Computed values

silicon dangling bond with two Si neighbors and one O neighbor, near the interface between Si(001) and HfO2, 0.6 Å into the Si from interface 2, the lower (001) face of Si against HfO2, total charge 0, reaction: Si• + H2O → Si-OH + H
functional: LC-ωPBE + transition-state theory with a kT/h prefactor
remark: one path at one site in one model; the released atom ends up bonded, not free; an end point may not be fully relaxed; more than one step, with one saddle converged; not checked against measurements
log10(k_rev/s⁻¹) with zero-point energy correction at 125 °C: -5.8
log10(k_rev/s⁻¹) with zero-point energy correction at 400 °C: 2.1

interfacial Ge dangling bond (Si₂Ge back-bonds) at SiO2 on unstrained Si0.5Ge0.5(001), 0.5 Å into the Si0.5Ge0.5 from interface 2, total charge 0, reaction: Ge-H + NH3 → Ge-NH2 + H2
functional: r2SCAN + transition-state theory with a kT/h prefactor
remark: one path at one site in one model; an end point may not be fully relaxed; not checked against measurements
log10(k_rev/s⁻¹) with zero-point energy correction at 125 °C: 10.3
log10(k_rev/s⁻¹) with zero-point energy correction at 400 °C: 11.6